Formula  Space group  Case  Method  Remark  Result
Pt2 S1 Se7 Sn2  Cm, monoclinic  nanosheet, 2 layers thick  r2SCAN+rVV10  -  hole effective mass (harmonic mean over directions) 0.432 mₑ
Fr2Li2ZnHgSe4  C222  -  HSE06  -  hole effective mass (harmonic mean over directions) 0.477 mₑ
Cl3 Mn1 Rb1  P4/mbm, tetragonal  -  BLYP  not the ground state; doubtful  hole effective mass (harmonic mean over directions) 0.762 mₑ
Ca2 O6 Sc1 Ta1  Fm-3m, cubic  -  LDA  -  hole effective mass (harmonic mean over directions) 1.220 mₑ; maximum phonon frequency at Γ (simulation cell) 941.5 1/cm
Br1 I1  Cmcm, orthorhombic  -  PBEsol+D3(BJ)  -  hole effective mass (harmonic mean over directions) 1.308 mₑ
Hg1 S1  Pnma, orthorhombic  -  HSE06+D3(BJ)  -  hole effective mass (harmonic mean over directions) 0.715 mₑ
Ba3 Bi4 Sc2  C2/m, monoclinic  -  r2SCAN  -  hole effective mass (harmonic mean over directions) 0.586 mₑ; arithmetic mean of the Voigt and Reuss shear moduli 13.08 GPa; Young's modulus (Voigt–Reuss–Hill average) 33.32 GPa; Poisson's ratio (Voigt–Reuss–Hill average) 0.274; longitudinal wave speed cL in a polycrystal 2.601 km/s
IrPTe  P213  -  LDA  -  hole effective mass (harmonic mean over directions) 0.336 mₑ